otherwise clean GaAs(001)-c(4×4)α, reaction PH3(g) + CH3* → PH2* + CH4(g) (exchange with a surface group; the molecule's H atom bonds to the surface group's C atom, and the rest of the molecule stays on the surface) at a surface Ga atom, a neighbouring As bears H, the dimer is the middle one of its block, 1.28 nm² cell by r²SCAN+rVV10 → TS distance between the H and C atoms that become bonded 1.35 Å, R(P-H) in the transition-state geometry, bond broken 1.86 Å, R(Ga-C) in the transition-state geometry, bond broken 2.21 Å, minimum possible magnitude of the imaginary frequency at the saddle point 1141 cm-1
AlN(10-10) surface terminated by one NH₂ per top-layer Al and one H per top-layer N, reaction N-AlEt2* + NH3 → N-AlEt(NH2)* + C2H6 (co-reactant's ligand exchange; following N-H* + AlEt3 → N-AlEt2* + C2H6; the grafted Al is bonded to one N and one NH2 of the surface), A = 0.93 nm² per surface cell by r²SCAN+rVV10 → TS distance between the H and C atoms that become bonded 1.54 Å, TS distance between the Al and N atoms that become bonded 1.94 Å, R(N-H) in the transition-state geometry, bond broken 1.20 Å, R(Al-C) in the transition-state geometry, bond broken 2.39 Å, minimum possible magnitude of the imaginary frequency at the saddle point 1097 cm-1
β-Si3N4(0001) with 6.0 NH2 and 6.0 NH per nm², reaction N-H* + Ru(EtCp)2 → N-Ru(EtCp)* + EtCpH (first ligand exchange), 1.50 nm² cell by r²SCAN+rVV10 → TS distance between the H and C atoms that become bonded 1.33 Å, TS distance between the Ru and N atoms that become bonded 2.21 Å, R(N-H) in the transition-state geometry, bond broken 1.42 Å, TS bond length r(Ru–C), shortest of 5 bonds broken in the reaction 2.15 Å, TS bond length r(Ru–C), longest of 5 bonds broken in the reaction 2.95 Å, minimum possible magnitude of the imaginary frequency at the saddle point 1176 cm-1
otherwise H-covered diamond(111), reaction CH3* → CH2* + H* (decomposition of an adsorbed fragment; the group's H moves to a surface C atom that is two bonds from its site) at two neighbouring top atoms (C-CH3 and bare C), in-plane supercell area of 0.88 nm² by r²SCAN+rVV10 → saddle-point distance R(H···C) of the bond formed in the reaction 1.42 Å, saddle-point distance R(C···H) of the bond broken in the reaction 1.49 Å, lower limit on ν_i of the TS imaginary mode 1971 cm-1
OH-terminated amorphous Al₂O₃ (7.2 OH nm⁻²), reaction C4H11Si* + H* → C4H10 + H2Si* at a full inhibitor layer of butylsilane (bound by SiH3(nBu) + H* → SiC4H11* + H2; 2.7 per nm²), A = 1.11 nm² per cell by r²SCAN+rVV10 (remark: one patch of a glass that a learned potential made; the slab has a lower form) → H–C separation at the saddle point for the bond that forms 1.23 Å, Si–C separation at the saddle point for the bond that breaks 2.12 Å, O–H separation at the saddle point for the bond that breaks 1.56 Å, lower bound on the saddle-point imaginary frequency 293 cm-1
H-terminated Ge(100)-(2×1) with one H per dimer atom, reaction Ge-H* + InMe3 → Ge-InMe2* + CH4 (ligand exchange on a hydrogen-ended surface), A = 1.28 nm² per surface cell by r²SCAN+rVV10 → TS distance between the H and C atoms that become bonded 1.62 Å, TS distance between the In and Ge atoms that become bonded 3.01 Å, R(Ge-H) in the transition-state geometry, bond broken 1.83 Å, R(In-C) in the transition-state geometry, bond broken 2.38 Å, minimum possible magnitude of the imaginary frequency at the saddle point 1046 cm-1
otherwise H-covered GaN(0001), reaction NH3(g) + CH3* → NH2* + CH4(g) (exchange with a surface group; the molecule's H atom bonds to the surface group's C atom, and the rest of the molecule stays on the surface) at a surface In atom next to Ga, H on three top atoms in four, a neighbouring Ga bears H, 1.05 nm² cell by r²SCAN+rVV10 → TS distance between the H and C atoms that become bonded 1.29 Å, R(N-H) in the transition-state geometry, bond broken 1.54 Å, R(In-C) in the transition-state geometry, bond broken 2.38 Å, minimum possible magnitude of the imaginary frequency at the saddle point 957 cm-1
amorphous Si2N2O with 1.7 NH2, 3.4 OH and 3.4 NH per nm², reaction O-H* + Ru(EtCp)2 → O-Ru(EtCp)* + EtCpH (Ru(EtCp)2 = bis(ethylcyclopentadienyl)ruthenium), 1.18 nm² cell by r²SCAN+rVV10 (remark: one patch of a glass that a learned potential made; the slab has a lower form) → H–C separation at the saddle point for the bond that forms 1.18 Å, Ru–O separation at the saddle point for the bond that forms 2.80 Å, O–H separation at the saddle point for the bond that breaks 1.59 Å, lower bound on the saddle-point imaginary frequency 316 cm-1
Ru(0001) surface, no adsorbates or surface termination groups, reaction Me* + H* → CH4 (ligand's removal by adsorbed hydrogen; following CH4 → Me* + H*), A = 1.01 nm² per surface cell by r²SCAN+rVV10 → TS distance between the H and C atoms that become bonded 1.55 Å, TS bond length r(H–Ru), shortest of 3 bonds broken in the reaction 2.25 Å, TS bond length r(H–Ru), longest of 3 bonds broken in the reaction 3.77 Å, TS bond length r(C–Ru), shortest of 3 bonds broken in the reaction 2.27 Å, TS bond length r(C–Ru), longest of 3 bonds broken in the reaction 3.61 Å, minimum possible magnitude of the imaginary frequency at the saddle point 1007 cm-1
hydroxylated bixbyite In₂O₃(111) with 3.4 bridging OH/nm², reaction O-ZnEt* + H2O → O-Zn(OH)* + C2H6 (co-reactant's ligand exchange; following O-H* + ZnEt2 → O-ZnEt* + C2H6; the grafted Zn is bonded to one O and one OH of the surface), A = 1.78 nm² per surface cell by r²SCAN+rVV10 → TS distance between the H and C atoms that become bonded 1.35 Å, TS distance between the Zn and O atoms that become bonded 2.55 Å, R(O-H) in the transition-state geometry, bond broken 1.34 Å, R(Zn-C) in the transition-state geometry, bond broken 2.09 Å, minimum possible magnitude of the imaginary frequency at the saddle point 1097 cm-1
hydroxylated monoclinic HfO2(001), with 7.6 bridging OH per nm², reaction O-H* + ZnEt2 → O-ZnEt* + C2H6 (first ligand exchange), 1.06 nm² cell by r²SCAN+rVV10 → TS distance between the H and C atoms that become bonded 1.45 Å, TS distance between the Zn and O atoms that become bonded 3.03 Å, R(O-H) in the transition-state geometry, bond broken 1.23 Å, R(Zn-C) in the transition-state geometry, bond broken 2.12 Å, minimum possible magnitude of the imaginary frequency at the saddle point 1109 cm-1
Si(100)-2×1 surface with one OH and one H per dimer and all OH groups aligned on one side of the row, reaction O-H* + MgCp2 → O-Mg(C5H5)* + CpH (first ligand exchange), in-plane supercell area of 1.18 nm² by r²SCAN+rVV10 → saddle-point distance R(H···C) of the bond formed in the reaction 1.36 Å, saddle-point distance R(Mg···O) of the bond formed in the reaction 2.03 Å, saddle-point distance R(O···H) of the bond broken in the reaction 1.28 Å, Mg-C distance at the transition state (a bond that the reaction breaks, shortest of 5) 2.59 Å, Mg-C distance at the transition state (a bond that the reaction breaks, longest of 5) 3.52 Å, lower limit on ν_i of the TS imaginary mode 1054 cm-1
Cu native-oxide surrogate, Cu₂O(100) with 5.6 bridging OH per square nanometer, reaction O-H* + Ru(EtCp)(NC4H4) → O-Ru(NC4H4)* + EtCpH (Ru(EtCp)(NC4H4) = (ethylcyclopentadienyl)(pyrrolyl)ruthenium), A = 1.43 nm² per cell by r²SCAN+rVV10 → H–C separation at the saddle point for the bond that forms 1.28 Å, Ru–O separation at the saddle point for the bond that forms 2.13 Å, O–H separation at the saddle point for the bond that breaks 1.33 Å, lower bound on the saddle-point imaginary frequency 973 cm-1
OH-terminated amorphous SiO₂ (4.1 OH nm⁻²), reaction O-H* + hexyne → O-(hexyne·H)* (hexyne = 3-hexyne), A = 1.45 nm² per cell by r²SCAN+rVV10 (remark: one patch of a glass that a learned potential made; the slab has a lower form) → H–C separation at the saddle point for the bond that forms 1.18 Å, C–O separation at the saddle point for the bond that forms 2.37 Å, O–H separation at the saddle point for the bond that breaks 1.55 Å, lower bound on the saddle-point imaginary frequency 145 cm-1, ZPE contribution to the energy of the transition state measured from the separated reactants -0.09 eV
hydrogen-terminated (100) surface of Si₀.₅Ge₀.₅ (2×1 reconstruction, one H per dimer atom), reaction Si-H* + AlMe3 → Si-AlMe2* + CH4 (ligand exchange on a hydrogen-ended surface), A = 1.22 nm² per surface cell by r²SCAN+rVV10 (remark: one random arrangement of the alloy) → TS distance between the H and C atoms that become bonded 1.54 Å, TS distance between the Al and Si atoms that become bonded 2.66 Å, R(Si-H) in the transition-state geometry, bond broken 1.86 Å, R(Al-C) in the transition-state geometry, bond broken 2.12 Å, minimum possible magnitude of the imaginary frequency at the saddle point 1110 cm-1
hydroxylated ZrO₂(-111) in the monoclinic phase, with 4.5 bridging OH/nm², reaction O-H* + HfCp2Me2 → O-Hf(C5H5)2Me* + CH4 (HfCp2Me2 = bis(cyclopentadienyl)dimethylhafnium), A = 1.33 nm² per cell by r²SCAN+rVV10 → H–C separation at the saddle point for the bond that forms 1.49 Å, Hf–O separation at the saddle point for the bond that forms 2.13 Å, O–H separation at the saddle point for the bond that breaks 1.14 Å, Hf–C separation at the saddle point for the bond that breaks 2.63 Å, lower bound on the saddle-point imaginary frequency 873 cm-1, ZPE contribution to the energy of the transition state measured from the separated reactants -0.03 eV
otherwise hydrogen-terminated 4H-SiC(0001) surface with steps one bilayer high, reaction PH2* → PH* + H* (decomposition of an adsorbed fragment; the group's H moves to a surface C atom that is two bonds from its site) at two neighbouring atoms of a step's edge (C-PH2 and bare C), A = 2.62 nm² per surface cell by r²SCAN+rVV10 → TS distance between the H and C atoms that become bonded 1.62 Å, R(P-H) in the transition-state geometry, bond broken 1.66 Å, minimum possible magnitude of the imaginary frequency at the saddle point 1460 cm-1
OH-terminated β-Ga₂O₃(010) with 5.8 terminal OH/nm² plus 5.8 bridging OH/nm², reaction O-H* + SnMe4 → O-SnMe3* + CH4 (first ligand exchange), A = 1.37 nm² per surface cell by r²SCAN+rVV10 → TS distance between the H and C atoms that become bonded 1.54 Å, TS distance between the Sn and O atoms that become bonded 2.20 Å, R(O-H) in the transition-state geometry, bond broken 1.11 Å, R(Sn-C) in the transition-state geometry, bond broken 2.55 Å, minimum possible magnitude of the imaginary frequency at the saddle point 849 cm-1
Pt(111) surface, no adsorbates or surface termination groups, reaction Ru(dmbd)(CO)3 → C9H9O3Ru* + H* (dissociative adsorption; dmbd = 2,3-dimethylbutadiene), A = 1.07 nm² per surface cell by r²SCAN+rVV10 (remark: its electronic state is in doubt) → R(H-C) in the transition-state geometry, bond broken 1.47 Å, minimum possible magnitude of the imaginary frequency at the saddle point 1002 cm-1
amorphous InGaZnO₄ with a surface OH concentration of 6.9 per nm², reaction O-GaMe2* + H2O → O-GaMe(OH)* + CH4 (co-reactant's ligand exchange; following O-H* + GaMe3 → O-GaMe2* + CH4; the grafted Ga is bonded to two O of the surface), A = 1.16 nm² per surface cell by r²SCAN+rVV10 (remark: one patch of a glass that a learned potential made; other bonds change too) → TS distance between the H and C atoms that become bonded 1.31 Å, TS distance between the Ga and O atoms that become bonded 3.19 Å, R(O-H) in the transition-state geometry, bond broken 1.35 Å, R(Ga-C) in the transition-state geometry, bond broken 2.22 Å, minimum possible magnitude of the imaginary frequency at the saddle point 950 cm-1
bare (110) face of molybdenum, reaction C2H3O* + H2O → C2H4O + OH* at a full inhibitor layer of acetic acid (bound by AcOH → C2H3O* + O* + ½ H2; 3.9 per nm²), A = 1.54 nm² per cell by r²SCAN+rVV10 → H–C separation at the saddle point for the bond that forms 1.42 Å, O–H separation at the saddle point for the bond that breaks 1.19 Å, smallest of the 3 scissile carbon–molybdenum bond distances at the transition state 2.23 Å, longest carbon–molybdenum distance in the transition state among the 3 such bonds broken in the reaction 2.43 Å, smallest of the 3 scissile oxygen–molybdenum bond distances at the transition state 2.03 Å, longest oxygen–molybdenum distance in the transition state among the 3 such bonds broken in the reaction 2.92 Å
OH-terminated amorphous TiO₂ (4.1 OH nm⁻²), reaction C5H13O2Si* + H* → C3H8 + C2H6O2Si* at a full inhibitor layer of trimethoxy(propyl)silane (bound by Si(nPr)(OMe)3 + H* → SiC5H13O2* + CH4O; 2.0 per nm²), A = 1.46 nm² per cell by r²SCAN+rVV10 (remark: one patch of a glass that a learned potential made; other bonds change too) → H–C separation at the saddle point for the bond that forms 1.42 Å, Si–C separation at the saddle point for the bond that breaks 2.08 Å, O–H separation at the saddle point for the bond that breaks 1.22 Å, lower bound on the saddle-point imaginary frequency 1273 cm-1, zero-point correction to the energy barrier (ΔZPE‡) -0.15 eV
Rh(111) surface, no adsorbates or surface termination groups, reaction C5H5* + H* → CpH (ligand's removal by adsorbed hydrogen; following CpH → C5H5* + H*), A = 0.99 nm² per surface cell by r²SCAN+rVV10 (remark: r2SCAN+rVV10's magnetism here may be an artefact) → TS distance between the H and C atoms that become bonded 1.49 Å, TS bond length r(H–Rh), shortest of 3 bonds broken in the reaction 2.62 Å, TS bond length r(H–Rh), longest of 3 bonds broken in the reaction 4.59 Å, TS bond length r(C–Rh), shortest of 5 bonds broken in the reaction 2.15 Å, TS bond length r(C–Rh), longest of 5 bonds broken in the reaction 3.00 Å, minimum possible magnitude of the imaginary frequency at the saddle point 882 cm-1
hydroxylated rutile SnO₂(110) with 4.7 terminal and 4.7 bridging OH groups per nm², reaction O-H* + GaEt3 → O-GaEt2* + C2H6 (first ligand exchange), A = 1.29 nm² per surface cell by r²SCAN+rVV10 (remark: other bonds change too; sensitive to the slab's thickness) → TS distance between the H and C atoms that become bonded 1.50 Å, TS distance between the Ga and O atoms that become bonded 2.00 Å, R(O-H) in the transition-state geometry, bond broken 1.17 Å, R(Ga-C) in the transition-state geometry, bond broken 2.19 Å, minimum possible magnitude of the imaginary frequency at the saddle point 759 cm-1